When a Pd atom occupying a Ga lattice site (Pd_Ga) in beta-Ga2O3 (charge 0, spin 1/2, on the Ga site with 6 O at a mean 2.00 Å, about C1 symmetry, nucleus: Ga with 6 O at 1.89 to 2.10 Å, 3.08 Å from the atom with the most spin) is calculated with DD-PBE0 on HSE06 geometries, the ⁶⁹Ga quadrupolar coupling constant C_Q is -10.3 MHz and the atomic spin population (Voronoi partitioning) is 0.000 electrons.

When the F-Sc pair (F_i–Sc_Ga) in GaN (charge 0, spin 1/2, about Cs symmetry, nucleus: Ga with 4 N at 1.94 to 1.95 Å, 4.15 Å from the atom with the most spin, mean of 2 alike) is calculated with r²SCAN on HSE06 geometries (remark: this charge is never the stable one), the ⁶⁹Ga quadrupolar coupling constant C_Q is -1.19 MHz and the atomic spin population (Voronoi partitioning) is 0.003 electrons.